DFT results

- VAl12 (space group Im-3): r²SCAN Js 0.087 T, Fermi-level spin polarization -42 %
- ULa₃Rb₄Te₈ (space group R-3m): r²SCAN+rVV10 Js 0.054 T
- MoLiBr₆ (space group C2/m): r²SCAN+U+rVV10 Js 0.053 T
- Co₂FeW (space group P4/mmm): r²SCAN Js 0.49 T, Fermi-level spin polarization -66 %
- TiV3O8 (space group P1): r²SCAN+U Js 0.25 T
- Li4Ce3YSe8 (space group R-3m): r²SCAN Js 0.088 T
- Li₂Yb₅O₁₃B₃ (space group P2₁/m): r²SCAN Js 0.087 T
- Am₄OBr₆ (space group P6₃mc): r²SCAN+rVV10 Js 1.08 T
- Pu₂MnLi₃Se₆ (space group C2/m): r²SCAN Js 0.60 T, Fermi-level spin polarization 100 %
- IrLaRa₂O₆ (space group Fm-3m): r²SCAN Js 0.14 T, Fermi-level spin polarization -100 %
- Co₂FeGe₂ (space group Pmma): r²SCAN Js 0.66 T, Fermi-level spin polarization -46 %
- C₂H₇O₈P₂Yb (space group P-1): r²SCAN+rVV10 Js 0.059 T